HSE06+D3(BJ) run on HfNbSn2S4Se4 (space group P-1) (remark: doubtful: the cell and its end members may not have kept one structure) finished: E_mix (ref. HfSnS2Se2 and NbSnS2Se2, both C2/m) = 4.941 meV/atom